Simulation summary

monoclinic HfO2 (space group P21/c), (Nb_Hf + Y_Hf) complex, charge -1, spin 1/2, about C1 symmetry, nucleus: O with 3 Hf at 2.10 to 2.28 Å and 1 Nb at 2.22 Å, 2.22 Å from the atom with the most spin; DD-PBE0 on HSE06 geometries; isotropic ¹⁷O hyperfine coupling a 0.40 MHz; axial ¹⁷O hyperfine coupling b (A∥ = a + 2b) -3.29 MHz; net spin on the atom (in its Voronoi cell) 0.030 electrons